Computed values

According to r2SCAN+rVV10, a surface Cu atom (bonded to 9 Cu, and to S of the adsorbate; 0.1 Å above the adsorbate-free surface's top heavy atom) beside intact adsorbed HexSH on pristine copper (111) substrate (coverage 0.67 per nm²) has a shortest Cu–Cu bond length of 2.54 Å, a longest Cu–Cu bond length of 2.59 Å and a length of the Cu-S bond to the adsorbed species of 2.31 Å.